Calculated properties

With DFT-r2SCAN, we obtain for orthorhombic LaPt<sub>10</sub>Bi (Pmmm) a Fermi-level DOS including spin-orbit effects of 0.71 per eV per atom. With DFT-r2SCAN, we obtain for orthorhombic Ca<sub>2</sub>MgZn (Cmcm) a real permittivity ε′ at 633 nm of -10 and a dielectric loss factor ε″ at 633 nm wavelength of 7.1. Calculations on LaRhIn5 (P4/mmm) with DFT-r2SCAN yield an EFG V<sub>zz</sub> (La) of -0.35 ×10²¹ V/m², an electric field gradient asymmetry η at the lanthanum nucleus of 0.00, a magnitude of e²qQ/h at the La site of 1.75 MHz, a maximum lanthanum nuclear quadrupole resonance (NQR) frequency of 0.375 MHz, an EFG V<sub>zz</sub> (Rh) of -0.96 ×10²¹ V/m² and an electric field gradient asymmetry η at the rhodium nucleus of 0.00. Calculations on orthorhombic Ag<sub>2</sub>HgSF<sub>2</sub> (Cmcm) with r2SCAN + spin-orbit coupling yield a spin splitting of the valence band of 0.00 meV, an α (VB spin splitting) of 0.00 eV Å, a spin splitting Δ<sub>CB</sub> of 0.00 meV and a spin-splitting parameter α of the conduction band of 0.00 eV Å. With DFT-r2SCAN, we obtain for tetragonal La<sub>2</sub>Ni<sub>4</sub>InSn<sub>3</sub> (P-4m2) a n(In 5s) per atom summed over filled states of 1.2, an In 5s-band center vs. E<sub>F</sub> (occupied states) of -5.77 eV, a n(In 5p) per atom summed over filled states of 2.2, an In 5p-band center vs. E<sub>F</sub> (occupied states) of -2.90 eV, a n(Sn 5s) per atom summed over filled states of 1.4 and a Sn 5s-band center vs. E<sub>F</sub> (occupied states) of -7.71 eV. With r2SCAN+rVV10, we obtain for monoclinic Sr<sub>2</sub>ZnBr<sub>6</sub> (P2<sub>1</sub>/c) an electron effective mass m* of 0.60 mₑ. With r2SCAN+rVV10, we obtain for orthorhombic CuPaSn<sub>2</sub>S<sub>5</sub> (Cmc2<sub>1</sub>) an effective mass of holes in the a direction of 0.39 mₑ, an effective hole mass parallel to b of 1.1 mₑ and a hole effective mass along [001] of 1.2 mₑ. Calculations on tetragonal Pd<sub>6</sub>SnBi<sub>2</sub> (I4mm) with DFT-r2SCAN yield a mean imaginary dielectric constant ε₂ due to interband transitions at wavelengths of 800 to 2500 nm of 56. Calculations on monoclinic Ca<sub>2</sub>InRuO<sub>6</sub> (P2<sub>1</sub>/c) with DFT-r2SCAN yield an electron density-of-states effective mass of 1.7 mₑ, a CB effective density of states at 300 K of 5.7e+19 cm^-3, an energy difference from the first conduction band to the next with the same spin of 0.04 eV, a valence-band hole effective mass of 2.7 mₑ, a valence-band density-of-states effective mass of 2.5 mₑ and an effective DOS N<sub>v</sub> (T = 300 K) of 1e+20 cm^-3. With DFT-r2SCAN, we obtain for triclinic BiMgO(AsO<sub>4</sub>) (P-1) a magnitude of e²qQ/h at the Mg site of 4.11 MHz, a maximum magnesium nuclear quadrupole resonance (NQR) frequency of 1.23 MHz, an EFG V<sub>zz</sub> (As) of -3.45 ×10²¹ V/m², an electric field gradient asymmetry η at the arsenic nucleus of 0.50, a magnitude of e²qQ/h at the As site of 26.0 MHz and a maximum arsenic nuclear quadrupole resonance (NQR) frequency of 13.5 MHz. Calculations on YCuO3 (Pbcm) with DFT-r2SCAN yield a C<sub>11</sub> of 190 GPa, a C<sub>12</sub> of 105 GPa, a C<sub>13</sub> of 97.0 GPa, a C<sub>22</sub> of 222 GPa, a C<sub>23</sub> of 73.9 GPa and a C<sub>33</sub> of 378 GPa. With DFT-r2SCAN, we obtain for hexagonal Nd<sub>3</sub>FeGaS<sub>7</sub> (P6<sub>3</sub>) a Ga–S nearest-neighbor distance of 2.24 Å, a Fe–S nearest-neighbor distance of 2.50 Å and a Nd–S nearest-neighbor distance of 2.85 Å. Calculations on orthorhombic Ca<sub>2</sub>HfO<sub>4</sub> (Pbam) with DFT-r2SCAN yield a magnitude of e²qQ/h at the Hf site of 2154 MHz and a maximum hafnium nuclear quadrupole resonance (NQR) frequency of 432 MHz. With r2SCAN+rVV10, we obtain for rhombohedral KLaTeS (R3m) an EFG V<sub>zz</sub> (K) of -0.74 ×10²¹ V/m², an electric field gradient asymmetry η at the potassium nucleus of 0.00, a magnitude of e²qQ/h at the K site of 1.08 MHz, a maximum potassium nuclear quadrupole resonance (NQR) frequency of 0.542 MHz, an EFG V<sub>zz</sub> (La) of 4.94 ×10²¹ V/m² and an electric field gradient asymmetry η at the lanthanum nucleus of 0.00. With r2SCAN+rVV10, we obtain for RbCeZnSe3 (Cmcm) a saturation magnetization of 0.065 T. With DFT-r2SCAN, we obtain for rhombohedral Ba<sub>7</sub>Ru<sub>4</sub>O<sub>15</sub>Br<sub>2</sub> (R-3m) a K<sub>0</sub> of 63 GPa. Calculations on hexagonal Y<sub>2</sub>Ni<sub>3</sub>Al (P6<sub>3</sub>/mmc) with DFT-r2SCAN yield an EFG V<sub>zz</sub> (Al) of -0.52 ×10²¹ V/m², an electric field gradient asymmetry η at the aluminum nucleus of 0.00, a magnitude of e²qQ/h at the Al site of 1.85 MHz and a maximum aluminum nuclear quadrupole resonance (NQR) frequency of 0.554 MHz. Calculations on orthorhombic BaCu<sub>2</sub>Se<sub>2</sub> (Fddd) with DFT-r2SCAN yield an average volume of barium atoms by Bader partitioning of 27.6 Å³, an average volume of copper atoms by Bader partitioning of 14.7 Å³ and an average volume of selenium atoms by Bader partitioning of 28.3 Å³. With DFT-r2SCAN, we obtain for monoclinic Ba<sub>3</sub>YGa<sub>2</sub>O<sub>8</sub> (C2/m) a n(Ga 4p) per atom summed over filled states of 0.8, a centroid of the occupied Ga 4p PDOS (E<sub>VBM</sub> = 0) of -2.52 eV, a n(O 2p) per atom summed over filled states of 5.1 and a centroid of the occupied O 2p PDOS (E<sub>VBM</sub> = 0) of -1.34 eV. With r2SCAN+rVV10, we obtain for monoclinic barium titanium selenide (BaTiSe<sub>3</sub>) (Cc) an atomic volume of 26.1 Å^3/atom. Calculations on monoclinic Li<sub>2</sub>PaCoH<sub>8</sub> (P2/m) with DFT-r2SCAN yield a ΔE<sub>f</sub> of -0.32 eV/atom. Calculations on La2HfRh3As4 (P-4m2) with DFT-r2SCAN yield a magnitude of e²qQ/h at the Hf site of 745 MHz and a maximum hafnium nuclear quadrupole resonance (NQR) frequency of 160 MHz. Calculations on tetragonal LaMg<sub>4</sub>Ag<sub>5</sub> (P4/mmm) with DFT-r2SCAN yield an unscreened intraband plasma energy of 6.11 eV, a minimum unscreened plasma energy over polarizations of 4.91 eV, a lowest plasmon excitation energy of 9.03 eV, a localised surface plasmon Q factor (−ε<sub>1</sub>/ε<sub>2</sub>) for 633 nm light of 0.86, a solar absorptance α<sub>s</sub> (opaque) of 22 % and a light transmittance τ<sub>v</sub> of a 10 nm layer of 25 %. With r2SCAN+rVV10, we obtain for monoclinic KAgLa<sub>2</sub>Br<sub>8</sub> (P2/m) a hull distance of 109 meV per atom, a cohesive energy per atom of 3.87 eV/atom and a mass per unit volume of 4.16 g/cc. Calculations on monoclinic CuGe<sub>2</sub>As<sub>3</sub> (Cc) with DFT-r2SCAN yield an atomic volume of 22.0 Å^3/atom. Calculations on GdPuCl6 (C2) with r2SCAN+rVV10 shifted to the HSE06 gap yield a photon energy at which the direct absorption coefficient reaches 1 μm⁻¹ of 4.49 eV, a computed absorption edge offset above E<sub>g</sub> of 0.90 eV, a photon energy at which the direct absorption coefficient reaches 10 μm⁻¹ of 6.20 eV, an absorption coefficient at 589 nm from direct transitions of 0.00 per μm and an ideal solar cell efficiency η (thickness L = 0.5 μm, direct absorption) of 0.1 %. Calculations on cubic MgRhPdGe (F-43m) with DFT-r2SCAN yield an atomic volume of 14.5 Å^3/atom. Calculations on cubic CuZnSb (F-43m) with DFT-r2SCAN yield a ΔE<sub>f</sub> of -0.03 eV/atom. With DFT-r2SCAN, we obtain for rhombohedral InTiSe<sub>2</sub> (R-3m) a site-projected magnetic moment of Ti of 0.17 μB. With DFT-r2SCAN, we obtain for monoclinic RhZn<sub>13</sub> (C2/m) (remark: metallic, and in good metals electrons carry most of the heat) a B/G ratio of 2.30, a P-wave velocity V<sub>P</sub> of 4.58 km s⁻¹, a transverse wave speed c<sub>T</sub> of 2.40 km s⁻¹, a Debye velocity of 2.68 km s⁻¹, a T<sub>D</sub> of 330 K and a theoretical minimum κ<sub>L</sub> of 0.89 W/(m·K). With r2SCAN+rVV10, we obtain for Ba3Au2Bi4 (C2/m) an avg. Bader charge (Ba) of 1.31 e, an avg. Bader charge (Au) of -0.83 e and an avg. Bader charge (Bi) of -0.57 e. With DFT-r2SCAN, we obtain for orthorhombic Sr<sub>2</sub>SnGe<sub>2</sub> (Cmmm) a wavelength of the dip in reflectivity of 580 nm and a dip reflectivity R<sub>dip</sub> of 39 %.